TiSn3Ge4O12 [R-3, #148] / DFT-r2SCAN / modulus of rigidity: 26 GPa / elastic modulus: 63 GPa
chromium zirconium nitride Cr4ZrN5 [I4/m, #87] / DFT-PBEsol / modulus of rigidity: 129 GPa / elastic modulus: 334 GPa
lanthanum molybdenum boride LaMoB4 [Cmmm, #65] / r²SCAN+rVV10 / modulus of rigidity: 163 GPa / elastic modulus: 383 GPa
intermetallic RuZn [R-3m, #166] / DFT-r2SCAN / modulus of rigidity: 52 GPa / elastic modulus: 141 GPa